Calculated properties

Au2AgZn(110) surface (space group P4/mmm), 4.2 Å slab / HSE06 (remark: doubtful: it includes the strain energy of another functional's geometry) / surface energy: 0.8 J/m2
HfIr8 (space group I4/mmm), (110) surface, 11.6 Å film / PBEsol / surface energy: 3.2 J/m2
TiPd7Cu4(10-10) surface (space group P-3m1), 11.1 Å slab / BEEF-vdW (remark: doubtful: it includes the strain energy of another functional's geometry) / surface energy: 1.4 J/m2
MnAgAl2(110) surface (space group P4/mmm), 9.8 Å slab / MS-B86bl (remark: doubtful: it includes the strain energy of another functional's geometry) / surface energy: 1.4 J/m2
HfCoGe (space group Pnma), (001) surface, 14.2 Å film / r2SCAN / surface energy: 2.6 J/m2
Y3PdZn2 (space group P4/mmm), (110) surface, 9.9 Å film / r2SCAN / surface energy: 1.2 J/m2
Zr5FePt2(010) surface (space group Pbam), 10.3 Å slab / HISS (remark: doubtful: it includes the strain energy of another functional's geometry) / surface energy: 1.9 J/m2
BaCaCdAsBi (space group Cmc21), (100) surface, 6.8 Å film / PET-OMAD-S (machine-learned potential) / surface energy: 0.7 J/m2
Ti6Ga2C (space group Fm-3m), (111) surface, 18.7 Å film / PBEsol / surface energy: 2.1 J/m2
Hf2As (space group P-62m), (10-10) surface, 12.5 Å film / PET-OMAD-S (machine-learned potential) / surface energy: 1.5 J/m2
Tl2Pd3Se4(001) surface (space group Fmmm), 12.0 Å slab / vdW-DF2 (remark: doubtful: it includes the strain energy of another functional's geometry) / surface energy: 0.2 J/m2
WRh3 (space group Pmmn), (001) surface, 14.2 Å film / TM (remark: doubtful: it includes the strain energy of another functional's geometry) / surface energy: 3.0 J/m2